Calculated properties

When orthorhombic AgInSnSeS$_3$ (space group Ima2) is calculated with DFT (r2SCAN), the calculated bandgap is 0.79 eV.

We ran DFT (r2SCAN) on triclinic TaW$_2$Mo(0 2 1) (space group P1) and found that its surface formation energy is 3.28 J m-2.